ZrNiCuZn (F-43m), neutral Cu vacancy, 32-atom cell, from the pure elements by PBEsol -> E_f 0.3 eV
Cd2Zn4S3Se3 (Pm), neutral Zn vacancy (site 2 of 4), 24-atom cell, from the pure elements by HSE06 (remark: doubtful: it includes the strain energy of another functional's geometry) -> E_f 4.8 eV
trigonal Ba₃MnO₉Ti₂ (P3̄m1), neutral v_Ba (site 1 of 2), 45-atom cell, from the pure elements by r2SCAN -> E_f 9.8 eV
monoclinic Al₂As₂Ga₅P₅ (Cm), neutral v_P (site 1 of 5), 28-atom cell, from the pure elements by r2SCAN -> E_f 3.8 eV
La4Ir3Cu (Pmm2), neutral La vacancy (next to 4 Cu and 3 Ir), 32-atom cell, from the pure elements by r2SCAN -> E_f 3.2 eV
rhombohedral BiCsLiTl (R3m), neutral v_Tl, 32-atom cell, from the pure elements by HSE06 (remark: doubtful: it includes the strain energy of another functional's geometry) -> E_f 0.9 eV
orthorhombic Co₂PtY₅ (Fmmm), neutral v_Pt, 32-atom cell, from the pure elements by r2SCAN -> E_f 4.0 eV
trigonal AsB₆P₂Sb₃ (P3m1), neutral P_As, 48-atom cell, from the pure elements by LDA (remark: doubtful: it includes the strain energy of another functional's geometry) -> E_f -0.5 eV
tetragonal Cu₂NiPt (I4/mmm), neutral Ni_Cu, 32-atom cell, from the pure elements by HSE06 (remark: doubtful: it includes the strain energy of another functional's geometry) -> E_f -3.8 eV
TaC (P63/mmc), neutral C interstitial, 36-atom cell, Ta-rich by SevenNet-l3i5 (machine-learned potential) -> E_f 4.3 eV
tetragonal BiInPt₅ (P4/mmm), neutral Pt_Bi, 28-atom cell, from the pure elements by PET-OMAD-S (machine-learned potential) -> E_f 1.1 eV
triclinic BiSb₅Se₆Te₃ (P1), neutral Biᵢ, 30-atom cell, from the pure elements by LAK (remark: doubtful: it includes the strain energy of another functional's geometry) -> E_f 3.1 eV
tetragonal MoNb₁₄Rh (P4/mmm), neutral v_Nb (site 2 of 5), 32-atom cell, from the pure elements by AM05 (remark: doubtful: it includes the strain energy of another functional's geometry) -> E_f 2.8 eV
Ca8As5P (I-4), neutral As interstitial, 28-atom cell, from the pure elements by SCAN (remark: doubtful: it includes the strain energy of another functional's geometry) -> E_f 0.1 eV
rhombohedral ordered Ga₀.₃₇₅Al₀.₆₂₅P (R3m), neutral v_Ga (site 3 of 3), 48-atom cell, from the pure elements by optB88-vdW (remark: doubtful: it includes the strain energy of another functional's geometry) -> E_f 4.3 eV
tetragonal AlTi₃ (I4/mmm), neutral v_Ti (site 1 of 2), 36-atom cell, Ti-rich by PET-OMAD-S (machine-learned potential) -> E_f 2.4 eV
Sc4SSe5 (C2/m), neutral S-on-Se antisite (site 1 of 3), 30-atom cell, from the pure elements by PBEsol -> E_f -0.4 eV
monoclinic ordered Hf₀.₇₅Zr₀.₂₅O₂ (Pm), neutral Zr_Hf (site 3 of 3), 48-atom cell, from the pure elements by LDA (remark: doubtful: it includes the strain energy of another functional's geometry) -> E_f 0.2 eV
monoclinic ordered ZrW₀.₅Mo₀.₅C₂ (P2/m), neutral v_C (next to 1 Mo, 2 W and 3 Zr), 32-atom cell, from the pure elements by PET-MAD-S 1.6 (machine-learned potential) -> E_f -0.1 eV
tetragonal GeHf₄Ni (I422), neutral Ge_Ni, 24-atom cell, from the pure elements by PBEsol -> E_f -1.3 eV
triclinic ordered W₀.₅Mo₄.₅Ge₂Si (P1), neutral v_Mo (site 2 of 8), 32-atom cell, from the pure elements by PET-MAD-S 1.6 (machine-learned potential) -> E_f 1.2 eV
La3HfSb5 (P63/mcm), neutral Sb-on-Hf antisite, 36-atom cell, from the pure elements by MS0 (remark: doubtful: it includes the strain energy of another functional's geometry) -> E_f 2.6 eV
cubic AlCoMnPt (F4̄3m), neutral v_Al, 32-atom cell, from the pure elements by r2SCAN -> E_f 4.2 eV
Y5Ir3 (Cc), neutral Ir-on-Y antisite (5-fold site), 32-atom cell, Y-rich by SevenNet-0 (machine-learned potential) -> E_f 3.4 eV
MoSi3C4 (P1), neutral C vacancy (site 1 of 4), 32-atom cell, from the pure elements by AM05 (remark: doubtful: it includes the strain energy of another functional's geometry) -> E_f 2.9 eV
HfMo₂O₈, neutral v_Mo in a sheet, 33-atom cell, from the pure elements by r2SCAN -> E_f 12.9 eV
rhombohedral CoFe₄Ge₂ (R3̄m), neutral Ge_Fe (next to 1 Co, 9 Fe and 4 Ge), 28-atom cell, from the pure elements by HSE06 (remark: doubtful: it includes the strain energy of another functional's geometry) -> E_f 1.6 eV
rhombohedral CoF₆Li₂Mg (R3), neutral v_F (site 1 of 2), 40-atom cell, from the pure elements by r2SCAN (remark: doubtful: the cell's symmetry or starting geometry may have kept it from a lower structure) -> E_f 6.2 eV
tetragonal CuPZr₄ (P4/mcc), neutral P_Cu, 24-atom cell, from the pure elements by optB88-vdW (remark: doubtful: it includes the strain energy of another functional's geometry) -> E_f -3.2 eV
LuSb2O4Cl (P4/mmm), neutral Sb-on-Lu antisite, 32-atom cell, from the pure elements by r²SCAN+D3(BJ) -> E_f 8.0 eV
tetragonal CuIn₂Pd₉ (P4/mmm), neutral v_Pd (site 4 of 4), 24-atom cell, from the pure elements by r2SCAN -> E_f 1.1 eV
triclinic BaLaNbO₆Zn (P1), neutral v_O (site 2 of 6), 40-atom cell, from the pure elements by r2SCAN -> E_f 5.6 eV